Simulation summary

r2SCAN with HSE06 band edges run on ordered Ga0.75Al0.25P (P-43m), La atom occupying a Ga lattice site, chemically ordered alloy (remark: a charge may not be stable) finished: highest stable charge state = 1 e, lower end of the stable charge-state range = 0.00 e
r2SCAN with HSE06 band edges run on InAl3As4 (P-43m), Si on In's site, an ordered alloy (remark: a charge may not be stable; a further charge may be stable; this method missed its lab check) finished: highest stable charge state = 1 e, lower end of the stable charge-state range = -1 e